Calculated properties

| crystal | method | remark | result |
|---|---|---|---|
| adsorbed Pt monomer on fully H-capped Si(111) (one H per topmost Si) | r2SCAN+rVV10 | this method missed its lab check on barriers; it lies within the top layers, so is no ordinary adatom; the saddle lies beneath the surface | hopping diffusion barrier in the easiest direction 0.475 eV |
| a single Mo adatom on Al(111) with Pb in a quarter of its top layer | DFT (PBEsol) | not checked against measurements; the adatom is metastable, as it's lower once it enters or rearranges the surface; functionals disagree on its spin; the added element's arrangement is assumed | hopping diffusion barrier in the easiest direction 0.744 eV |
| isolated P atom adsorbed on the basal plane of single-layer 1T-ZrS$_{2}$ | r2SCAN+rVV10 | this method missed its lab check on barriers | hopping diffusion barrier in the easiest direction 0.360 eV |
| single Co adatom on monolayer h-BN under 1.5% of biaxial tension | r2SCAN+rVV10 | this method missed its lab check on barriers | hopping diffusion barrier in the easiest direction 0.144 eV |
| a single W adatom on Cu(111) with Sn in a quarter of its top layer | DFT (PBEsol) | not checked against measurements; the adatom is metastable, as it's lower once it enters or rearranges the surface; functionals disagree on its spin; the added element's arrangement is assumed | hopping diffusion barrier in the easiest direction 0.626 eV; barrier for exchange with a surface atom 1.016 eV |
| isolated Ni_ad on Ta(110) (biaxial tension, ε = 3%) | RPBE | not checked against measurements | hopping diffusion barrier in the easiest direction 0.492 eV |
| a single Co adatom on bare InAs(110) | r2SCAN+rVV10 | this method missed its lab check on barriers; the adatom is only metastable, as it can enter the surface; the search for paths was incomplete; the adatom is metastable, as it's lower once it enters or rearranges the surface; it may sink or react before it hops; a saddle lies slightly off the traced path; it lies within the top layers, so is no ordinary adatom | hopping diffusion barrier in the easiest direction 0.216 eV; hopping diffusion barrier in the second easiest direction 1.145 eV |
| individual titanium atom adsorbed on the (111) surface of rhodium under an equibiaxial compressive strain of 1.5% | DFT (PBEsol) | not checked against measurements | hopping diffusion barrier in the easiest direction 0.293 eV |
| isolated Os atom adsorbed on the basal plane of single-layer 1T-HfS$_{2}$ | r2SCAN+rVV10 | this method missed its lab check on barriers; assumes that the spin changes freely along the path | hopping diffusion barrier in the easiest direction 0.849 eV |
| single Mg atom adsorbed on Mo(211) | RPBE | the same calculation in r2SCAN+rVV10 missed its lab check on barriers | hopping diffusion barrier in the easiest direction 0.210 eV; hopping diffusion barrier in the second easiest direction 1.031 eV |
| single Ag adatom on graphene under 1.5% of biaxial tension | r2SCAN+rVV10 | this method missed its lab check on barriers | hopping diffusion barrier in the easiest direction 0.001 eV |
| one Y atom adsorbed on O-covered TiN(111) (1 ML O at the positions of the next N plane) | r2SCAN+rVV10 | this method missed its lab check on barriers; an idealized termination | hopping diffusion barrier in the easiest direction 0.883 eV |